DFT results

Crystal; Symmetry; Theory; Remark; Result
tetragonal BiMn2; P4/nmm; HSE06; not the ground state; magnetic moment 2.96 μB/atom
monoclinic I2Se2Sn3; C2/m; OFR2; -; calculated band gap 0.59 eV